Q: What does ωB97X-D3(BJ) give for gaseous AsH2(NMe2) (name: (dimethylamino)arsine)?
A: The shortest central atom–ligand distance d(As–H) is 1.519 Å, the longest As–H distance from the central atom to a ligand is 1.537 Å, the arsenic–nitrogen distance is 1.845 Å, the H–As–H angle is 92 deg, the H-As-N bond angle (min.) is 95 deg and the largest H–As–N bond angle is 99 deg.

Q: What does PBE0-D3(BJ) give for gaseous AsH2(NEt2)?
A: The smallest As-H interatomic distance, central atom to ligand is 1.519 Å, the upper end of the range of central As to ligand H distances is 1.538 Å, the As-N bond distance, center to ligand is 1.851 Å, the IAO atomic charge at the As center is 0.35 e and the Q$_{Bader}$ of the central As is 1.04 e.